## α-cristobalite SiO₂(101) surface with 4.9 single silanol groups per nm², surface O atom (bonded to H and Si, and to Hf of the adsorbate; level with the adsorbate-free surface's top heavy atom) beside the adsorbed product of the step Hf-O-H* + ZnEt2 → Hf-O-ZnEt* + C2H6 (earlier: HfCl4 binds at O-H and loses Cl as HCl, then H2O replaces the grafted group's Cl with OH, releasing HCl (three times)), adsorbed at a surface density of 0.61 × 10¹⁴ per cm²
r²SCAN on r²SCAN+rVV10 geometries results
remark: the product may have lower forms
O Bader charge (ground state): -1.47 e
Bader charge of O with the core hole (hole charge included): -0.90 e

## unsupported 8-cation-layer (101) slab cleaved from ferroelectric o-HfO₂ (Pca21), polar c axis, coverage of 1 H₂O per 36 Å² on each face
r²SCAN+rVV10 results
remark: not checked against measurements; it may have no barrier to the lower form; only metastable
normalised mid-film polar displacement δ/δ_bulk along the bulk displacement direction: 50 %
absolute in-plane polar displacement of the cations with respect to the anions at mid-film: 0.148 Å
polar displacement of cations relative to anions at the film center, toward the positive surface: 0.062 Å

## a Ge dangling bond (backed by two Si and one Ge) with added H near the interface of SiO2 on relaxed Si0.25Ge0.75(001), 0.9 Å into the Si0.25Ge0.75 from interface 1
HSE results
remark: one site in one model; a lower structure may be missing; this method missed its lab check
binding energy (positive if bound) relative to interstitial H 8.6 Å into the Si0.25Ge0.75 (Fermi level at the VBM of Si0.25Ge0.75): 2.14 eV
binding energy (positive if bound) relative to interstitial H 8.6 Å into the Si0.25Ge0.75 (Fermi level at mid-gap of Si0.25Ge0.75): 2.22 eV
binding energy (positive if bound) relative to interstitial H 8.6 Å into the Si0.25Ge0.75 (Fermi level at the CBM of Si0.25Ge0.75): 1.39 eV

## anatase TiO₂ co-doped with 1 La on Ti and 1 Cl on O sites per 8 formula units, lowest-energy configuration found, zero stress
HSE06 on r²SCAN+rVV10 geometries results
remark: the same calculation in r2SCAN+rVV10 missed its lab check; the anatase cell is partly reconstructed; these methods wrongly put other TiO2 phases below rutile
relative energy (rutile = 0): 41.4 meV per formula unit

## calcium monosilicide (Cmcm, No. 63), off-stoichiometric, +0.2 at.% Si
PBEsol + dilute-defect thermodynamics results
remark: the same calculation in r2SCAN missed its lab check on diffusion in compounds; a lower path may exist
sum of effective vacancy formation and migration energies for Si vacancy diffusion along b at 300 °C: 6.05 eV
effective activation energy for diffusion along b via the Ca antisite-vacancy pair at 300 °C (formation + migration): 9.90 eV
effective activation energy for diffusion along b via the Si antisite-vacancy pair at 300 °C (formation + migration): 1.33 eV
Q_2V,eff (∥ b, 300 °C), E_f,2V + E_m,2V: 4.90 eV
effective Arrhenius activation energy at 300 °C for interstitial diffusion of Ca along [010], defect formation included: 5.95 eV
effective Arrhenius activation energy at 300 °C for interstitial diffusion of Si along [010], defect formation included: 1.80 eV

## clean (001)-oriented C54 TiSi₂ surface, surface Si atom (bonded to Si and 2 Ti, and to F and Mo of the adsorbate; 0.6 Å above the adsorbate-free surface's top heavy atom) beside intact adsorbed MoF6, adsorbed at a surface density of 0.64 × 10¹⁴ per cm²
r²SCAN on r²SCAN+rVV10 geometries results
remark: the thin slab distorts; the surface is metastable, as it has a lower form; partly dissociated, with a bond stretched by over 18%; at best metastable, as a reacted form is lower; a bond of the surface opens
Si Bader charge (ground state): 0.42 e
Bader charge of Si with the core hole (hole charge included): -0.15 e

## aqueous-phase [In(C₂H₃N₃)(H₂O)₅]3+, octahedral, singlet, ligand bound by 1 ring N, protonated at ring N; ligand, in any protonation state: 1,2,3-triazole
ωB97M-V/SMD//B3LYP-D4 with no outer waters results
E(HOMO): -10.700 eV
E(LUMO) (may correspond to a diffuse state): -0.134 eV
solvation energy from a continuum solvent model: -1794.5 kJ mol⁻¹
dipole moment relative to the centre of mass: 7.27 D

## dissociation of adsorbed CH₃C(CH₂)CH₃ into adsorbed CH₃C(CH)CH₃ and H on Ru(0001)
r²SCAN+rVV10//rev-vdW-DF2 results
remark: the same calculation in rev-vdW-DF2 missed its lab check
E_a from the adsorbed reactant: 0.24 eV
transition-state energy referenced to the vapour-phase reactant: -1.56 eV

## gaseous Si(nPr)F3, name: trifluoro(propyl)silane
B2GP-PLYP-D3(BJ)//ωB97X-D3(BJ) results
remark: not checked against measurements; the ion is at best metastable
vertical detachment energy (VDE) of the anion: 1.58 eV

## cubic gallium arsenide, complex formed by substitutional Si on the As site and substitutional S on the As site, charge 0, Cs symmetry, local vibrational mode: the highest of 3
RPBE at r²SCAN's lattice results
harmonic frequency calculated in the 64-atom host supercell with one k-point: 393 cm^-1

## InGaZnO₄ in a low-density amorphous state at 5.53 g/cm³, O atom (neighbours Ga at 1.84 Å (which has 4 O), In at 2.09 Å (5 O), In at 2.10 Å (4 O)), melt-quench model no. 3, without defects
HSE06 ΔSCF on r²SCAN geometries results
remark: not checked against measurements; a learned potential made the glass
O 1s core-level binding energy shift relative to the O average in the defect-free film: 0.52 eV

## gas-phase reaction AlEt2Cl + HF → AlEtFCl + C2H6
CCSD(T)//PBE0-D3(BJ) results
remark: not checked against measurements; the reactants first form a complex; the barrier from the reactants' complex may be much higher
enthalpy of activation at 298 K (one step, relative to separated reactants): -16.5 kJ mol⁻¹

## surface-hydroxylated α-Al₂O₃(0001) with bridge-bonded OH at an areal density of 15.3 nm⁻², band of the antisymmetric Mo-F stretch of F bonded to Mo (mixed with the bend of OH bonded to two Al; the higher in wavenumber of 2 such; one mode per cell) at the reacting site after the step O-H* + MoF6 → O-MoF5* + HF, 1.4 nm² supercell
r²SCAN+rVV10 results
remark: not checked against measurements; the product may have lower forms; less sure, as it couples to atoms that were held
IR intensity per cell from the dynamic dipole normal to the surface: 48 km/mol

## trinickel phosphide (I4̄, No. 82), r2SCAN-relaxed structure
HSE06 + Boltzmann transport with a constant mean free path results
remark: the same calculation in r2SCAN missed its lab check; so anisotropic that a polycrystal's value can lie far from the mean
295 K Hall concentration (unsigned, from the mean Hall coefficient): 25.6 ×10²² cm⁻³
Hall mobility per nm of mean free path at 295 K: 0.149 cm²/Vs

## ruthenium aluminide (Pm3̄m, No. 221), H at a vacancy trap on the Ru sublattice, hydrogen uptake from gaseous H₂ at a site bordered by 1 Ru, counting the cost of creating the vacancy by moving one Ru to its elemental phase
r²SCAN results
remark: not checked against measurements
solution energy without ZPE correction: 1.62 eV
E_sol (with ZPE): 1.67 eV

## aqueous conversion of [Bi(C6H5N3)(H2O)7]³⁺ (dodecahedral, singlet, ligand bound by 1 ring N, protonated at ring N) to [Bi(C6H5N3)(H2O)7]³⁺ (square antiprismatic, singlet, ligand bound by 1 ring N, protonated at ring N), ligand, in any protonation state: benzotriazole
ωB97M-V/SMD//B3LYP-D4 with 12 explicit outer waters and a learned potential's vibrations results
remark: not checked against measurements; unsure by about 10 kJ/mol
ΔG⦵ at 25 °C: 4.0 kJ mol⁻¹